Calculated properties

[WC] TlGeSbI₆ (space group P312): hole mass (harmonic mean over directions) = 0.352 m_e
[LDA] LiAgInCl₃ (space group Imm2): calculated band gap = 2.21 eV